DFT results

litharge (PbO), $\mathrm{Ru_{Pb}}$ center, 1 in 16 by HISS → calculated E$_{gap}$ (HOMO-LUMO) 1.488 eV, total magnetic moment per cell 2 μ_B
rhombohedral Ba$_3$NiO$_4$ in R$\bar{3}$c, $\mathrm{Ti_{Ni}}$ center, 1 in 4 by DD-RSH-CAM → calculated E$_{gap}$ (HOMO-LUMO) 1.383 eV, total magnetic moment per cell 6 μ_B, maximum site-projected spin moment 1.789 μ_B
hawleyite (CdS), $\mathrm{Ir_{Cd}}$ center, 1 in 16 by DFT (PBEsol) → calculated E$_{gap}$ (HOMO-LUMO) 0.000 eV
monoclinic Sr$_3$Al$_2$P$_4$ in C2/c, $\mathrm{Ti_{Al}}$ center, 12.5% Ti by HSE06 hybrid DFT → calculated E$_{gap}$ (HOMO-LUMO) 1.311 eV, total magnetic moment per cell 1 μ_B, maximum site-projected spin moment 0.759 μ_B